Simulation summary

Mg4RhAg2 (space group R-3m)
functional: DFT-r2SCAN
product of resistivity and electron mean free path along the least favourable axis: 15.1 ×10⁻¹⁶ Ω m²

Y2Co2Ru (space group C2/c)
functional: DFT-r2SCAN
4d-projected local density of states at the Fermi level per eV per yttrium atom: 0.37
3d-projected local density of states at the Fermi level per eV per cobalt atom: 0.49
4d-projected local density of states at the Fermi level per eV per ruthenium atom: 0.46

ScMgCo (space group I4mm)
functional: DFT-r2SCAN
ε_2^inter(0.5 eV): 27
ε_2^inter(0.75 eV): 37
ε_2^inter(1 eV): 29
ε_2^inter(1.25 eV): 25
ε_2^inter(1.5 eV): 19
ε_2^inter(2 eV): 19

CuNiSe2 (space group P-1)
functional: DFT-r2SCAN
400–700 nm absorption cross section per volume of a sphere in water in the small-particle limit: 26 μm²/μm³
700–1350 nm absorption cross section per volume of a sphere in water in the small-particle limit: 7.3 μm²/μm³

face-centered cubic Pb
functional: DFT-r2SCAN
formation enthalpy: 0.0 eV atom⁻¹

Mn5Ge3 (space group P63/mcm)
functional: DFT-r2SCAN
spontaneous magnetization: 1.60 T
electron spin polarisation at ε_F: -8 %
experimental value: saturation magnetisation 1.24 T

Ca2Cu3Ga (space group P63/mmc)
functional: DFT-r2SCAN
number of 3d electrons per copper atom in filled states: 9.8
occupied Cu 3d band centre relative to E_F: -2.96 eV
number of 4s electrons per gallium atom in filled states: 1.5
occupied Ga 4s band centre relative to E_F: -6.26 eV
number of 4p electrons per gallium atom in filled states: 3.4
occupied Ga 4p band centre relative to E_F: -2.15 eV

Mn2FeTaO6 (space group R3)
functional: r2SCAN+U
ab-plane hole mass: 8.1 m0
c-axis hole effective mass: 44 m0

Li2IrGa (space group F-43m)
functional: DFT-r2SCAN
density of states at the Fermi level with spin-orbit coupling: 0.29 per eV per atom

Mg7In2Ga2 (space group C2/m)
functional: DFT-r2SCAN
ε′(633 nm): -30
imaginary part of the dielectric function at 633 nm: 23

Ba3SrSn2 (space group Ibam)
functional: DFT-r2SCAN
band gap pressure coefficient: -152 meV/GPa
computed band-gap deformation potential dE_g/d ln V: 2.84 eV
computed derivative of the smallest direct gap with respect to ln V: 2.84 eV
modulus of hydrostatic compression: 18.7 GPa

CrCoAs2 (space group P-3m1)
functional: DFT-r2SCAN
ε_2^inter(3 eV): 11
ε_2^inter(5 eV): 12

Ca2Zn4GaSi3 (space group P-4m2)
functional: DFT-r2SCAN
nearest-neighbour bond length d(Zn–Si): 2.38 Å
nearest-neighbour bond length d(Zn–Ga): 2.53 Å
nearest-neighbour bond length d(Ca–Si): 3.14 Å

C10H8Br2Fe (space group P21)
functional: DFT-HSE06
computed band gap: 4.8 eV

monoclinic double perovskite Sr2LuTaO6
functional: DFT-r2SCAN
average Bader volume per Sr atom: 16.4 Å3
average Bader volume per Lu atom: 11.4 Å3
average Bader volume per Ta atom: 8.9 Å3
average Bader volume per O atom: 14.1 Å3

Dy3Au3Sb4 (space group I-43d)
functional: DFT-r2SCAN
shear modulus G: 43.8 GPa
Young's modulus E: 113 GPa
Poisson's coefficient ν: 0.29
density: 10.8 g/cc
modulus of hydrostatic compression: 88.6 GPa
A^U: 0.01

GdRu2 (space group P6_3/mmc), gadolinium-155 Mössbauer spectra
functional: DFT-r2SCAN
Gd isomer shift relative to the SmPd3 source: 0.15 mm/s
Gd quadrupole interaction eQV_zz: -0.57 mm/s
electric field gradient (EFG) V_zz at gadolinium nuclei: -1.30 ×10²¹ V/m²
η of the EFG at Gd: 0.00

Cr7TiO12 (space group P1)
functional: r2SCAN+U
formation enthalpy: -2.5 eV atom⁻¹

Cs3LaPu2S6 (space group C2/m)
functional: r2SCAN+rVV10
average net Bader charge per Cs atom: 0.78 e
average net Bader charge per La atom: 1.92 e
average net Bader charge per Pu atom: 1.84 e
average net Bader charge per S atom: -1.32 e

Rb2CuBr2Cl2 (space group Cmce)
functional: r2SCAN+rVV10
bulk elastic modulus: 19 GPa

HfZrPd (space group I4mm)
functional: DFT-r2SCAN
average volume per atom: 20 Å3/atom

Y2Pd3Au2 (space group C2/m)
functional: DFT-r2SCAN
average volume per atom: 19 Å3/atom

Sc4MgRh (space group F-43m)
functional: DFT-r2SCAN
average Bader volume per Sc atom: 16.9 Å3
average Bader volume per Mg atom: 25.0 Å3
average Bader volume per Rh atom: 36.2 Å3

TlGeRuO6 (space group P312)
functional: DFT-HSE06
computed band gap: 2.1 eV